An ordered monolayer of the phosphonic acid C11H23O3P (R-PO(OH)2 → RPO3H* + H*, R = undec-10-enyl, H* on a surface anion) on bare GaN(10-10) (3.04 molecules per nm², 1 per cell) was studied in rev-vdW-DF2 (remark: this kind of calculation missed its lab check; protons moved, so the layer isn't quite the equation's product), where its monolayer thickness (from the uncoated surface's top atom to the molecules', not counting H) equals 10.5 Å.
An ordered monolayer of the phosphonic acid C11H23O3P (R-PO(OH)2 → RPO3H* + H*, R = undec-10-enyl, H* on a surface anion) on bare wurtzite ZnO(10-10) (2.98 molecules per nm², 1 per cell) was studied in rev-vdW-DF2 (remark: this kind of calculation missed its lab check), where its monolayer thickness (from the uncoated surface's top atom to the molecules', not counting H) equals 11.3 Å.
Within rev-vdW-DF2, an ordered monolayer of the thiol C11H25NS (R-SH → RS* + H*, R = 11-aminoundecyl, H* on a surface anion) on bare (1̄11) surface of the monoclinic polymorph of ZrO₂ (grafting density 2.25 molecules/nm², 1 per simulation cell) (remark: this kind of calculation missed its lab check) is found to have a monolayer thickness (from the uncoated surface's top atom to the molecules', not counting H) of 7.0 Å.
An ordered monolayer of the aminosilane C12H29NSi (O-H* + R-SiMe2(NMe2) → O-SiMe2R* + HNMe2, R = octyl) on hydroxylated α-Al₂O₃(11̄02) with 4.1 terminal and 4.1 bridging OH per nm² (grafting density 2.74 molecules/nm², 2 per simulation cell) was studied in rev-vdW-DF2 (remark: this kind of calculation missed its lab check), where its monolayer thickness (from the uncoated surface's top atom to the molecules', not counting H) equals 8.8 Å.
An ordered monolayer of the phosphonic acid C4H11O3P (R-PO(OH)2 → RPO3H* + H*, R = butyl, H* on a surface anion) on pristine (110) surface of rutile SnO₂ (grafting density 4.66 molecules/nm², 2 per simulation cell) was studied in rev-vdW-DF2 (remark: this kind of calculation missed its lab check; sensitive to the slab's thickness; not every molecule is bonded to the surface; protons moved, so the layer isn't quite the equation's product), where its monolayer thickness (from the uncoated surface's top atom to the molecules', not counting H) equals 6.8 Å.